{"formula": "Sn3Ge2SiN8", "sg": "R3m", "xc": "HSE06", "effective mass of electrons [m_e]": 0.24}
{"formula": "tetragonal Bi₃O₄I", "sg": "P4/mmm", "xc": "BEEF-vdW", "effective mass of electrons [m_e]": 0.23}
{"formula": "ZnCdSb4", "sg": "Pc", "xc": "PBEsol+D3(BJ)", "effective mass of electrons [m_e]": 0.10}
{"formula": "CsAgI2", "sg": "P4/nmm", "xc": "PBEsol", "effective mass of electrons [m_e]": 0.39}
{"formula": "Rb2AcYTe2S2", "sg": "P2/m", "xc": "TM", "remark": "doubtful", "effective mass of electrons [m_e]": 0.46}
{"formula": "orthorhombic TiSiC₂", "sg": "Pmn2₁", "xc": "HSE06", "effective mass of electrons [m_e]": 0.54}
{"formula": "Cs2GeF2Cl4", "sg": "I4/mmm", "xc": "r2SCAN", "effective mass of electrons [m_e]": 0.77}
{"formula": "YScSbAsO8", "sg": "I-4m2", "xc": "HLE16", "effective mass of electrons [m_e]": 0.88}